Simulation summary

According to HSEsol, orthorhombic silver indium diselenide has a calculated smallest direct gap of 0.965 eV. When AgInSe2 (chalcopyrite, I-42d) is measured, the band gap is 1.24 eV (300 K).

At the DFT (LDA) level, a Zn_{Cd} center in cadmium diarsenide (CdAs₂) in I4₁22 (1/8 substitution) (remark: doubtful: it includes the strain energy of another functional's geometry) shows a substitution energy of -0.01 eV.

At the PET-OMat-S (machine-learned potential) level, the (001) surface plane of Pd₁₀Mn in C2/m (11.8 Å thick) shows a surface energy of 1.60 J/m².

At the r2SCAN+D3(BJ)-ATM level, the (100) surface plane of ordered Cd₀.₂Zn₀.₈S₀.₄Se₀.₆ in Imm2 (7.9 Å thick) shows an electron affinity of 3.75 eV.

According to DFT-r2SCAN, the (0001) surface plane of Sn₃Pd₂ in P6₃/mmc (6.5 Å thick) (remark: doubtful: the k-mesh, or the interpolation on it, may be too coarse) has a distance between the film's outermost nuclei of 4.460 Å and a shortest distance between two atoms of 2.660 Å.

According to DFT-HSE06, Fe₃Ce₂LaGe₉ in Fmm2 (remark: doubtful: it includes the strain energy of another functional's geometry) has a formation energy of -0.26 eV per atom.

At the DFT-r2SCAN level, the (101̄0) surface plane of ordered Sn₀.₅Ge₀.₅ in P6₃/mmc (H-capped slab of thickness 11.2 Å) shows an electron affinity of 3.90 eV.

According to DFT-r2SCAN, Pb substituting for Pt (site 1 of 2) in D024 TiPt3 in P63/mmc (1 in 24) has a substitution energy of 2.82 eV.

According to DFT-PBEsol, Ga₃NiSc₃Ge₂ in P31m has a density of states within about 0.4 eV of the Fermi level of 0.478 states/eV per atom.

According to DFT-PBEsol, InAu₂Pd in P4/mmm has a density of states within about 0.4 eV of the Fermi level of 0.397 states/eV per atom.

At the N12 level, lithium metathiogermanate (Li₂GeS₃) in Imm2 shows a calculated band gap of 1.46 eV.

At the DFT (LDA) level, Pt substituting for Pd in YPd2Si2 in I4/mmm (10% Pt) shows a density of states within about 0.4 eV of the Fermi level of 0.496 states/eV per atom.